Computed values

Within DFT (LDA), rutile TiO2 ((101) film strained 25% of the way to the lattice of WO2, space group P21/c, the ideal rutile cell's axes, single domain at 0 K and fixed strain) (remark: the same calculation in r2SCAN+rVV10 missed its lab check; its symmetry isn't settled; undoped rutile TiO2 comes out much too soft) is found to have a cross-plane relative permittivity ε_r from the D–E chord between ±1 MV/cm of 282, an electric-field-induced polarisation normal to the film plane at 1 MV/cm of 24.88 μC cm⁻² and a volumetric energy storage density (ESD) at 1 MV/cm applied across the film thickness of 10.05 J/cm³.